DFT results

am-HfO2 with a surface F concentration of 6.7 at./nm², surface Hf atom (bonded to 5 O and F, and to O of the adsorbate; 3.9 Å below the adsorbate-free surface's top heavy atom; one of 2 alike) beside adsorbed atomic O, adsorbed at a surface density of 0.84 × 10¹⁴ per cm² by HSE06 ΔSCF on r2SCAN+rVV10 geometries (remark: its lab check passed, but had no case like this; one small patch, and a learned potential made the glass; the surface is metastable, as it has a lower form; its calibration, in a metal, may not carry over; a bond of the surface opens; less sure for a transition metal in a compound) -> core-level Hf 4f7/2 binding energy (from the vacuum level of the adsorbate-free surface, calibrated to one measured line) 22.40 eV
amorphous In-Ga-Zn oxide (In:Ga:Zn = 1:1:2), O atom (neighbours Ga at 1.84 Å (which has 4 O), Ga at 1.88 Å (4 O), Zn at 1.95 Å (4 O)), defect-free, quenched sample 7, 1 eV broadening, energy scale calibrated to ZnO's measured peak by r2SCAN with half a core hole (remark: not checked against measurements; a learned potential made the glass) -> peak cross-section of the O K-edge absorption (1st of 3 peaks) 1.08 Mb, peak cross-section of the O K-edge absorption (2nd of 3 peaks) 1.21 Mb, peak cross-section of the O K-edge absorption (3rd of 3 peaks) 0.75 Mb
Sn(NMe2)4 adsorbed on Si(100)-(2×1), with one F on each dimer atom, coverage 0.85 per nm², intact by RPBE-D3//r2SCAN+rVV10 (remark: not checked against measurements; at best metastable, as a reacted form is lower in r2SCAN+rVV10) -> adsorption energy (negative if bound) -0.72 eV
amorphous 5:1:6 indium-gallium-zinc oxide, O atom (bonded to 1 In and 3 Zn; to 1 In and 2 Zn without the defect; 2.71 Å from the defect) at interstitial H (charge -1; as a hydroxyl; nearest metals Zn at 2.3 Å, Zn at 2.4 Å, Zn at 2.5 Å, In at 2.5 Å and Zn at 2.8 Å) by LAK on r2SCAN geometries (remark: such values missed their lab check; a learned potential made the glass; it may ionize in a larger cell; metals trap two of the electrons, and in HSE06 such forms are almost never as stable as charge +1) -> quadrupole coupling C_Q of ¹⁷O -2.43 MHz
SiO2/Si3N4 interface, Si dangling bond (backed by three N) with B in place of the Si (charge 0; 6.6 Å into the amorphous Si3N4 from the interface; nearest its centre are B at 0.0 Å, N at 1.5 Å and N at 1.5 Å) in a stack by PBEsol on HSE06 geometries (remark: atoms' shifts narrowly missed their lab check; one small model of the interface) -> initial-state N 1s binding-energy shift caused by the defect (one atom 1.5 Å from the defect's centre, the 3rd highest in value of 3 sorts there) -0.03 eV, initial-state N 1s binding-energy shift caused by the defect (one atom 1.5 Å from the defect's centre, the 2nd highest in value of 3 sorts there) 0.07 eV, initial-state N 1s binding-energy shift caused by the defect (one atom 1.5 Å from the defect's centre, the highest in value of 3 sorts there) 0.23 eV, initial-state N 1s binding-energy shift caused by the defect (one atom 2.4 Å from the defect's centre) 0.03 eV, initial-state Si 2p binding-energy shift caused by the defect (one atom 2.6 Å from the defect's centre) -0.04 eV, initial-state Si 2p binding-energy shift caused by the defect (mean over 2 atoms 2.7 Å from the defect's centre, the lower in value of 2 sorts there) 0.07 eV
4H-carborundum [P63mc], pair made of a C-on-Si antisite and a Si-on-C antisite (C(Si)–Si(C)), 4H polytype, charge +1, spin 1/2, on the hexagonal site of C and the quasi-cubic site of Si, about Cs symmetry, nucleus: Si with 3 C at 1.85 to 1.87 Å and 1 Si at 2.26 Å, 2.26 Å from the atom with the most spin, mean of 2 alike by PBEsol on HSE06 geometries (remark: the isotropic part lacks core polarization) -> isotropic ²⁹Si hyperfine coupling a -10.7 MHz, axial ²⁹Si hyperfine coupling b (A∥ = a + 2b) -12.9 MHz
O interstitial near the HfO2/GaN(0001) interface, 3.3 Å into the GaN from interface 1, the Ga face, (0001), of GaN against HfO2, bonded to 4 Ga at charge +2, bonded to 2 Ga + 1 N at charge 0 by r2SCAN (remark: one site in one model; shallow levels aren't counted; includes a wider rearrangement of the stack; the defect moves or rebonds away from this site) -> stable charge with the Fermi level at the VBM of GaN 2 e, stable charge with the Fermi level at the CBM of GaN 0.00 e
SiHCl3(ads) → SiCl3(ads) + H(ads) on TiSi2(111) (C54 phase, Si termination, F precoverage 13.2 nm⁻²), slab area 1.36 × 10⁻¹⁴ cm² per cell by RPBE//rev-vdW-DF2 (remark: the barrier may be too high, as the path starts above the reactants' lowest state; the surface itself rearranges; counts from the reactant's rearranged layer; the top may be too high, as its layer is in a higher form than the reactant's; the search may have missed a lower arrangement of the layer; may include a further rebuilding of the surface; the layer is metastable; the clean surface's value is doubtful) -> energy of the transition state less that on the clean surface, both relative to the gas 2.56 eV
ZrSiO4 (zirconium(IV) silicate) [I41/amd], Zr-site vacancy (V(Zr)), spin state with total moment 2 μB for defect charge +2 and 1 μB for defect charge +1 by r2SCAN (remark: the spin is unsure; such energies were too low in their lab check) -> vertical emission energy if radiative (electron capture at charge +2) 4.39 eV, vertical photoionization energy (hole release from charge +2) 0.85 eV
amorphous 2:3:1 indium-gallium-zinc oxide, O atom (neighbours Zn at 1.97 Å (which has 4 O), Zn at 2.05 Å (6 O), In at 2.08 Å (6 O), In at 2.09 Å (5 O)), quenched, defect-free, sample ID 1, 1 eV broadening applied, energy calibrant: measured ZnO peak by r2SCAN with a full core hole (remark: not checked against measurements; a learned potential made the glass) -> peak cross-section of the O K-edge absorption (1st of 3 peaks) 1.08 Mb, peak cross-section of the O K-edge absorption (2nd of 3 peaks) 0.92 Mb, peak cross-section of the O K-edge absorption (3rd of 3 peaks) 0.34 Mb
H2* → 2 H* on NH-precovered Ru(0001) (9.8 NH/nm²), slab area 1.02 × 10⁻¹⁴ cm² per cell by r2SCAN+rVV10//rev-vdW-DF2 (remark: the same calculation in rev-vdW-DF2 missed its lab check on clean surfaces' barriers; the layer rearranges into a higher form than its reference, and a lower one may exist; getting through the layer probably has a higher barrier; it binds differently on the clean surface; the top lies below the separated reactants or products) -> energy of the transition state less that on the clean surface, both relative to the gas 0.49 eV
MgO [Fm-3m], C on O's site, net spin 2 μB at charge +2 and 3 μB at charge +1 by HSE06 (remark: one charge is never the lowest (negative U); the carrier changes its orbital on the way; one vibration describes it poorly; from an extrapolated curve; such barriers missed their lab check, and real ones can be far lower) -> classical capture barrier from the configuration-coordinate curves (electron capture at charge +2) 0.07 eV, classical capture barrier from the configuration-coordinate curves (hole capture at charge +1) 0.54 eV
amorphous SiO2 surface with 4.1 OH groups per nm², band of the symmetric Si-O stretch of O bonded to two Si (mixed with the skeletal bend at Si bonded to C, Cl and two O; the higher in wavenumber of 2 such; 3 modes per cell) at the reacting site after the step O-H* + O-Si(nPr)Cl2* → (O)2Si(nPr)Cl* + HCl (earlier: Si(nPr)Cl3 binds at O-H and loses Cl as HCl), computational cell 1.5 nm² in area by PBEsol (remark: one small patch, and a learned potential made the glass; the product may have lower forms) -> mean length of the stretching bonds 1.651 Å
bare Ni(111), ordered monolayer of the thiol C12H26S (R-SH → RS* + ½ H2, R = dodecyl), 5.5 molecules per nm², 2 per cell by BEEF-vdW on rev-vdW-DF2 geometries (remark: not checked against measurements; uncertain by about 0.2 μB; not fully relaxed) -> change in the ferromagnetic slab's spin moment on coating -0.3 μB per molecule
CH3CH(CH3)OH* dissociation to CH3CH(CH2)OH* + H* on PF3/Mo(110) with 3.6 PF3 species/nm², slab area 1.12 × 10⁻¹⁴ cm² per cell by harmonic transition-state theory on RPBE//rev-vdW-DF2 (remark: any barrier to entering the layer is left out; may be too fast, as any rise to the separated fragments isn't counted) -> log10 of the reaction probability per collision from the gas (300 °C, if the layer doesn't block it) -11.0
WCl5/GaN(0001) with OH and H2O on the top-layer Ga atoms in a 3:1 ratio, coverage 0.95 per nm², reacted: split into WOCl4 (with O from the surface, unbound) and Cl (on Ga), 1 W-Cl bond opened by ωB97M-V//r2SCAN+rVV10 (remark: not checked against measurements; the slab has an unscreened polarization field; the surface is metastable, as it has a lower form; other products may be lower) -> reactive adsorption energy from the gas (negative if exothermic) -2.42 eV
cleavage of CHC* into C2* and H* on the Al/Cu-terminated (101) surface of θ-phase CuAl2 by optB88-vdW//rev-vdW-DF2 (remark: the same calculation in rev-vdW-DF2 missed its lab check; the surface itself rearranges) -> activation barrier from the adsorbed reactant 1.35 eV
amorphous Ti72Al18O10, melt-quenched, atoms at rest by PBEsol + Kubo-Greenwood (remark: the same calculation in r2SCAN missed its lab check on glasses; a learned potential made the glass) -> residual resistivity 190 μΩ cm
luzonite Ga0.75Al0.25As, Bi replacing Ga (Bi(Ga)), chemically ordered alloy by DD-RSH-CAM -> distance from the Bi atom to its nearest neighbour, As (charge +2) 2.66 Å, displacement of the Bi atom from the lattice site (charge +2) 0.01 Å, distance from the Bi atom to its nearest neighbour, As (charge +1) 2.72 Å, displacement of the Bi atom from the lattice site (charge +1) 0.01 Å, distance from the Bi atom to its nearest neighbour, As (charge 0) 2.77 Å, displacement of the Bi atom from the lattice site (charge 0) 0.02 Å
4H-SiC (P63mc) with Mg on 1.56% of the C sites (7.6×10²⁰ cm⁻³), periodic array of neutral dopants, site beside 4 Si (hexagonal), at the undoped r2SCAN lattice, site symmetry m, no spin-orbit coupling by HSE06 on r2SCAN geometries (remark: not checked against measurements; another form is close in energy, and other methods may prefer it) -> theoretical mean energy of the third-lowest minority-spin impurity band in the gap (above the valence band edge) 3.13 eV, theoretical bottom of the third-lowest minority-spin impurity band in the gap (above the valence band edge) 2.97 eV, theoretical top of the third-lowest minority-spin impurity band in the gap (above the valence band edge) 3.32 eV, filling of the third-lowest minority-spin impurity band in the gap 0.0 %, share on Mg of the third-lowest minority-spin impurity band in the gap 8 %, share on Mg's neighbors of the third-lowest minority-spin impurity band in the gap 41 %
gas-phase ligand-exchange reaction SiH(OCH3)3 + AlH3 → SiH2(OCH3)2 + AlH2(CH3O) by transition-state theory with Eckart tunneling on ωB97M-V//ωB97X-D3(BJ) (remark: not checked against measurements; overstated, as the saddle lies below the reactants) -> log10 of the rate constant in cm³ molecule⁻¹ s⁻¹ (100 °C, high-pressure limit) -9.7, log10 of the rate constant in cm³ molecule⁻¹ s⁻¹ (200 °C, high-pressure limit) -10.5, log10 of the rate constant in cm³ molecule⁻¹ s⁻¹ (300 °C, high-pressure limit) -11.1, log10 of the rate constant in cm³ molecule⁻¹ s⁻¹ (400 °C, high-pressure limit) -11.5
reaction Ni(iPr-amd)2* → Ni(iPr-amd)* + iPr-amd* on Al-terminated Ni2Al3(10-11), iPr-amd: N,N'-diisopropylacetamidinate by rev-vdW-DF2 (remark: this method missed its lab check) -> activation barrier from the adsorbed reactant 0.58 eV, energy of the transition state relative to the gas-phase reactant -4.61 eV
Ta2C (ditantalum carbide) [P-3m1], one B atom captured by the Ta monovacancy, B adjacent to 1 C and 4 Ta, including the cost of creating the vacancy, alpha-rhombohedral boron as B source, elemental reservoir for the removed Ta by PBEsol on rescaled r2SCAN geometries (remark: not checked against measurements) -> solution energy (without zero-point energy) 4.37 eV
elementary step (CH3)2NNH2* → N(CH3)2* + NH2* over Ir(111) at an (EtCp) precoverage of 1.9 per nm², slab area 1.61 × 10⁻¹⁴ cm² per cell by r2SCAN+rVV10//rev-vdW-DF2 (remark: the same calculation in rev-vdW-DF2 missed its lab check on clean surfaces' barriers; any barrier to entering the layer is left out) -> energy of the transition state relative to the gas-phase reactant -1.25 eV
gaseous NbF5(OMe2), name: (dimethyl ether)pentafluoroniobium by B2GP-PLYP-D3(BJ)//ωB97X-D3(BJ) (remark: not checked against measurements) -> vertical ionization energy 11.84 eV, adiabatic ionization energy (the cation is in loosely held pieces) 10.54 eV, vertical electron affinity 0.52 eV, adiabatic electron affinity 1.37 eV, anion vertical detachment energy 2.10 eV
amorphous In-Ga-Zn oxide (In:Ga:Zn = 1:3:2), Zn atom (bonded to 4 O; 2.23 Å from the defect) at an O vacancy (charge +2; the missing O was bonded to 2 In, 1 Ga and 1 Zn; nearest metals Zn at 2.2 Å, In at 2.3 Å, In at 2.3 Å, Ga at 2.9 Å and Ga at 3.2 Å) by r2SCAN (remark: not checked against measurements; a learned potential made the glass; without the cell's charged background, about 0.2 eV higher per unit of positive charge; with the core hole its sign may differ) -> initial-state Zn 1s binding-energy shift (relative to its element's mean in the defect-free film) 0.49 eV, initial-state Zn 1s binding-energy shift (relative to the same atom without the defect) 0.35 eV
free-standing (100) slab of nonpolar orthorhombic (Pbcn) Hf0.5Zr0.5O2 with 6 cation layers, indexed using lattice parameters 4.9, 5.7 and 5.2 Å, alternating planes of hafnium and zirconium, uptake of 1 HF per 30 Å² cell on each face by one-shot HSE06 on r2SCAN+rVV10 orbitals and geometries (remark: not checked against measurements) -> surface energy (mean of both faces, relative to the crystal and free HF at 0 K) 0.6 J/m², energy relative to the bulk monoclinic (P21/c) phase and free HF at 0 K 262.6 meV per cation, energy of the crystal that it was cut from relative to the bulk monoclinic (P21/c) phase 82.2 meV per cation
perovskite SrTiO3 with 4 Sr replaced by Bi and 4 Ti by Sc in a supercell of 8 formula units, one SQS supercell, zero stress, Cc symmetry, apc ≤ bpc ≤ cpc by PBEsol (remark: the same calculation in PBEsol on the r2SCAN+rVV10 structure missed its lab check) -> optical permittivity along a 5.84, optical permittivity along b 5.71, optical permittivity along c 5.71
reaction Ru(C6H6)(chd)* → Ru(cyclo[CH2CHCHCHCHCH])(C6H6)* + H* on Al-terminated RuAl(100) precovered with 6.2 CH3 per nm², 1.61 nm² cell, chd: 1,3-cyclohexadiene by r2SCAN+rVV10//rev-vdW-DF2 (remark: the same calculation in rev-vdW-DF2 missed its lab check on clean surfaces' barriers) -> activation barrier from the adsorbed reactant 0.89 eV, energy of the transition state less that on the clean surface, both relative to the gas -0.29 eV
Int-1 of aqueous hydrolysis of Si–N in the SiCN model cluster Si(CH3)(OH)2–NHSiH3, with NH3 as helper, 3 further explicit waters, etchant at 1 mol/L, associative path; at this point: adduct by ωB97M-V/SMD//B3LYP-D4 -> Si-N Wiberg bond order (bond to the leaving group) 0.70, intrinsic atomic orbital charge on the central Si 1.72 e, intrinsic atomic orbital charge on the leaving N -1.16 e
gallium zinc oxide (amorphous, 2 Ga per 1 Zn), O atom (bonded to 2 Ga and 1 Zn; 3.51 Å from the defect) at an O vacancy (charge 0; the missing O was bonded to 3 Ga; nearest metals Ga at 1.6 Å, Ga at 1.7 Å, Zn at 3.4 Å, Zn at 3.4 Å and Ga at 3.5 Å) by r2SCAN (remark: not checked against measurements; a learned potential made the glass; includes a lasting rearrangement of the glass; with the core hole its sign may differ) -> initial-state O 1s binding-energy shift (relative to its element's mean in the defect-free film) 0.50 eV, initial-state O 1s binding-energy shift (relative to the same atom without the defect) 0.25 eV
hydroxylated wurtzite ZnO(10-10) with 3.0 on-top OH, 3.0 μ-OH and 3.0 H2O per square nanometre, Si atom (in C4H12NSi; bonded to 2 H and N, and to O of the surface) of the adsorbed product of the step O-H* + SiH2(NEt2)2 → O-SiH2(NEt2)* + HNEt2, adsorbed at a surface density of 0.75 × 10¹⁴ per cm² by r2SCAN+rVV10 (remark: the product may have lower forms) -> shortest bond length Si-H 1.48 Å, longest bond length Si-H 1.49 Å, bond length Si-N 1.72 Å, bond length Si-O (to the surface) 1.64 Å, height above the adsorbate-free surface's top heavy atom 1.6 Å